{"compound": "NbO6SnSr2", "space_group": "P4/m", "method": "MACE-MPA-0 (machine-learned potential)", "incompressibility [GPa]": 125}
{"compound": "beta-brass (CuZn)", "method": "WC", "incompressibility [GPa]": 136, "expt.": "bulk modulus = 116.2 GPa (298 K, adiabatic)"}
{"compound": "Al2GaO6Sc", "space_group": "R3", "method": "SevenNet-0 (machine-learned potential)", "incompressibility [GPa]": 198}
{"compound": "CdCuO2", "space_group": "P-4m2", "method": "DFT (LDA)", "incompressibility [GPa]": 152}
{"compound": "HfMoSi4", "space_group": "F222", "method": "MACE-MPA-0 (machine-learned potential)", "incompressibility [GPa]": 186}
{"compound": "B2 LaMg", "method": "DFT-PBEsol", "incompressibility [GPa]": 37}
{"compound": "NbSiC2", "space_group": "P63mc", "method": "PET-MAD-S 1.6 (machine-learned potential)", "incompressibility [GPa]": 196}
{"compound": "CsLi3S2", "space_group": "P-3m1", "method": "MS2", "incompressibility [GPa]": 8}